Calculated properties

With r2SCAN+rVV10, we obtain for the reaction Si-O + HF → Si-F + H-O of one molecule with one Si-O bond in glassy Na2Si2O5 (one reaction site chosen for a low transition state: 1.57 Å bond, attacked Si 4-fold coordinated by O, leaving O linked to 1 Si and 3 Na, making angles of 99°, 101° and 116° with the bond) (remark: a learned potential made the glass; other bonds change too; the molecule falls apart with no barrier; the attacked bond doesn't fully break) a zero-point vibrational energy correction to the reaction energy (isolated molecule and bare glass as reactants) of 0.07 eV.
With PBEsol ΔSCF on r2SCAN+rVV10 geometries, we obtain for an I atom (bonded to Ti, and to Si of the surface; one of 3 alike) of intact adsorbed TiI4 on bare Si(100) p(2×2) surface with tilted dimers (at a coverage of 0.85/nm²) (remark: not checked against measurements; at best metastable, as a reacted form is lower; less sure, as electrons probably drifted into a level that the hole pulls down) a core-level I 3d5/2 binding-energy shift (relative to I bonded to Ti in gaseous titanium tetraiodide) of -1.06 eV.
With optB88-vdW//rev-vdW-DF2, we obtain for the reaction Cu(hfac)2(g) + 2 Al(CH3CH(CH2)CH3)3(g) → CuAl2(s) + 3/2 CF3CHCHC(CF3)O(g) + 6 CH3C(CH2)CH3(g) + 5/2 CO(g) + H2(g) + 3 HF(g) (hfac: hexafluoroacetylacetonate) (remark: this method missed its lab check, putting depositions too far uphill) a ZPE-uncorrected reaction energy (electronic energies only) of 4.66 eV, a ΔG_rxn (200 °C, each gas at 1 bar) of -4.61 eV, a ΔG_rxn (300 °C, each gas at 1 bar) of -6.36 eV and a ΔG_rxn (400 °C, each gas at 1 bar) of -8.10 eV.
With GGA-PBEsol, we obtain for the band of the O-H stretch of hydrogen-bonded OH bonded to Si (one mode per cell) at the reacting site after the step O-H* + HfCp2Cl2 → O-Hf(C5H5)2Cl* + HCl on α-cristobalite SiO2(101) with a single-silanol density of 4.9 nm⁻² (slab model with a cell area of 1.6 nm²) (remark: not checked against measurements; the product may have lower forms) an IR intensity per cell with the field normal to the surface of 180 km/mol.
Calculations on vacancy-mediated migration of germanium in Ti5Si3 (P63/mcm) (starting from Ge_Ti + V_Ti, lowest-energy pair with Ge moved to the Si site) with r²SCAN yield a transition-state germanium magnetic moment of 0.01 μ_B, a relaxation volume ΔV_rel at the transition state of 1.8 Å^3, a shortest Ge-Ti interatomic distance at the saddle point of 2.48 Å and a shortest Ge-Si interatomic distance at the saddle point of 2.68 Å.
Calculations on non-polar orthorhombic (Pbcn) HfO2 with Al on 6.25% of the cation sites and Nb on 6.25% of the cation sites (clamped to the polar phase's (001) plane at -2% biaxial strain, in its own lowest orientation, one quasi-random Hf28Al2Nb2O64 cell) with r2SCAN+rVV10 (remark: not checked against measurements) yield a calculated bandgap energy (counting any defect levels) of 3.94 eV.
With CCSD(T)//ωB97X-D3(BJ), we obtain for the gas-phase proton-transfer ligand exchange between CrO2Cl2 and (CH3)3CNH2 forming CrO2((CH3)3CNH)Cl + HCl (remark: the same calculation in ωB97M-V missed its lab check on transition metals' reaction enthalpies) a 298 K reaction enthalpy of -24.8 kJ mol⁻¹.
Calculations on a complex of interstitial hydrogen and boron-site carbon in c-BN (charge +1, spin 1/2, about C3v symmetry, nucleus: B with 4 N at 1.53 to 1.57 Å, 3.0 Å from the atom with the most spin, mean of 3 alike) with r2SCAN on HSE06 geometries yield a ¹¹B quadrupolar coupling constant C_Q of -0.37 MHz and a spin density integrated over the atom's Voronoi cell of -0.002 electrons.
With PBEsol on HSE06 geometries, we obtain for a complex of indium-site molybdenum and indium-site gallium in bixbyite In2O3 (Ia-3) (charge +1, spin 1, on the In site with 6 O at a mean 2.18 Å and the In site with 6 O at a mean 2.19 Å, about C1 symmetry, nucleus: In with 6 O at 2.11 to 2.28 Å, 3.38 Å from the atom with the most spin) (remark: not a gapped ground state in this method; the isotropic part lacks core polarization) an isotropic part of the ¹¹⁵In hyperfine interaction of 62.6 MHz and a b(¹¹⁵In) (A∥ = a + 2b) of 0.97 MHz.
With rev-vdW-DF2//r2SCAN+rVV10, we obtain for the reaction NH3(g) → N(surface) + 3/2 H2(g) on C54-type TiSi2(001), clean and reconstructed, after N adsorption at 0.6 nm⁻² (in-plane supercell area: 1.57 nm2) (remark: not checked against measurements; a rebuilt layer, which a real surface needn't reach) a mean reaction energy between zero coverage and this coverage of -0.64 eV.
With ωB97M-V/SMD//B3LYP-D4, we obtain for the second intermediate species formed as H3PO4 splits the silicon–oxygen bond of Si(OH)F2-OSiH3 (a cluster mimicking SiO2) in aqueous solution (6 further explicit waters, etchant at 1 mol/L, associative path; at this point: adduct) a WBI of the Si–O bond to the leaving group of 0.38, an IAO atomic charge at the Si centre of 1.98 e and an IAO atomic charge on the departing O atom of -0.86 e.
Calculations on a complex of hafnium-site lutetium and hafnium-site indium in m-HfO2 (total spin moment of 1 μB in the -1 charge state and 0 μB in the -2 charge state, with a metastable structure in the -1 charge state) with HSE (remark: one charge is never the lowest (negative U); the pair isn't bound at some charges; the host also self-traps holes; from an extrapolated curve; such barriers missed their lab check, and real ones can be far lower) yield a classical barrier for hole capture at charge state -2 (configuration-coordinate diagram) of 0.02 eV and a Marcus activation energy for hole capture by the defect in charge state -2 of 0.04 eV.
Calculations on a Ga atom (bonded to 5 O at 1.86 to 2.04 Å) in non-crystalline Ga2O3 (pristine, quenched model 7) with r2SCAN with semicore states (remark: such values missed their lab check; a learned potential made the glass) yield a ⁷¹Ga quadrupolar coupling constant C_Q of -29.4 MHz.
Calculations on the removal of one surface atom as GeCl2(g) on Ge(100)-(2×1), with one H on each dimer atom, after replacing 1.6 H per nm² by Cl (1.28 nm² cell) with r2SCAN+rVV10 (remark: not checked against measurements; an upper bound) yield a ΔE_rem (minimum over sites found, any ligands supplied by the surface) of 4.62 eV.
Calculations on the reaction Ga(C2H5)3(g) → Ga(C2H5)2* + C2H5* (dissociative adsorption) at two atoms of one trimer (bare As and bare As) on clean GaAs(111)B-2×2 (1.66 nm² cell) with r2SCAN+rVV10 yield a zero-point energy correction to the activation energy from the adsorbed state of 0.00 eV, a change in the transition-state energy on including ZPE, versus separated reactants of 0.00 eV and a ZPE correction to the adsorption energy of the unreacted adsorbed state of 0.01 eV.
Calculations on an In atom (bonded to 6 O; to 5 O without the defect; 2.55 Å from the defect) at interstitial H (charge -1; as a hydroxyl; nearest metals In at 2.4 Å, In at 2.5 Å, In at 2.5 Å, In at 2.6 Å and Ga at 3.0 Å) in amorphous In-Ga oxide (In:Ga = 2:1) with HSE06 on r2SCAN geometries (remark: such values missed their lab check, which had only other elements; a learned potential made the glass; metals trap two of the electrons, and in HSE06 such forms are almost never as stable as charge +1; includes a lasting rearrangement of the glass) yield a C_Q(¹¹⁵In) of 117 MHz.
Calculations on the reaction La(tfac)3* + 3 H* (on O) → La vacancy holding 3 H + La(tfac)3(g) (tfac = trifluoroacetylacetonate) at a top La atom (originally bonded to 6 O) on unfunctionalized hexagonal La2O3(0001) (in-plane supercell area: 1.20 nm2) with r2SCAN+rVV10 (remark: not checked against measurements; crowded by its periodic images) yield a ΔE_des of the etch product of 4.85 eV.
With HSE06 on r2SCAN geometries, we obtain for an O atom (bonded to 1 Ga and 3 Zn; 3.30 Å from the defect) at an O vacancy holding two H (charge 0; as two H on metals; the missing O was bonded to 4 Zn; nearest metals Zn at 1.6 Å, Zn at 1.8 Å, Zn at 2.3 Å, Zn at 2.6 Å and Zn at 3.4 Å) in amorphous Ga-Zn-O with Ga:Zn = 1:2 (remark: such values missed their lab check; a learned potential made the glass) an oxygen-17 quadrupolar coupling C_Q of 2.72 MHz.
Calculations on the reaction TiCp(NH)Cl3* + H* → TiCp(NH)Cl2* + HCl* on N/Ti-terminated TiN(100) with rev-vdW-DF2 (remark: this method missed its lab check; a reactant or product has no intact minimum) yield an E_TS − E_IS, with the reactants adsorbed separately as the initial state of 1.69 eV.
With harmonic transition-state theory on rev-vdW-DF2, we obtain for decomposition of adsorbed CHCHCHCHCHCO to adsorbed CHCHCHCHCH and adsorbed CO on the Rh(100) surface (remark: this method missed its lab check on barriers) a lg(k_fwd/s⁻¹) at 200 °C of 6.6, a lg(k_fwd/s⁻¹) at 300 °C of 7.9, a lg(k_fwd/s⁻¹) at 400 °C of 8.8 and a log10 of the reverse reaction rate per site in s⁻¹ at unit coverages and 300 °C of 2.2.
Calculations on the decomposition of surface-bound CH3COH to surface-bound CH3CO and hydrogen adatom on Pt(111) with r2SCAN+rVV10//rev-vdW-DF2 (remark: the same calculation in rev-vdW-DF2 missed its lab check) yield an activation energy from the adsorbed reactant of 0.25 eV.
Calculations on the reaction Si-Si + NH3 → Si-NH2 + H-Si of one molecule with one Si-Si bond in Si-rich a-SiN:H with 13 at.% H (Si52N56H16 model) (mean value for 3 representative bonds) with rev-vdW-DF2 on r2SCAN+rVV10 geometries (remark: the same calculation in r2SCAN+rVV10 missed its lab check on reaction energies; the glass is a bond-switching model; many such bonds gave no path) yield a net reaction energy E_rxn (reference: molecule in vacuum and empty glass matrix, negative values favorable) of 0.92 eV.
Calculations on the band of the symmetric N-H stretch of NH2 bonded to Si (the higher in wavenumber of 2 such; one mode per cell) at the reacting site after the step N-H* + SiMe3(NMe2) → N-SiMe3* + HNMe2 on amorphous Si3N4 with 4.3 NH2/nm² and 4.3 NH/nm² (slab model with a cell area of 1.2 nm²) with rev-vdW-DF2 (remark: one small patch, and a learned potential made the glass; the product may have lower forms) yield a mean bond length ⟨r⟩ of the stretching bonds of 1.022 Å.
Calculations on MoOF4(ads) → MoF4(ads) + O(ads) on Mo(110) at an O precoverage of 10.7 nm⁻² (periodic surface cell of 1.12 square nanometres) with harmonic transition-state theory on optB88-vdW//rev-vdW-DF2 (remark: the same calculation in rev-vdW-DF2 missed its lab check on clean surfaces' barriers; the layer rearranges into a higher form than its reference, and a lower one may exist; an adsorbed state may be short-lived; the layer has a lower arrangement that the search missed; may be too fast, as any rise to the separated fragments isn't counted) yield a lg(k_fwd/s⁻¹) at 200 °C of 4.1, a lg(k_fwd/s⁻¹) at 300 °C of 5.6 and a lg(k_fwd/s⁻¹) at 400 °C of 6.7.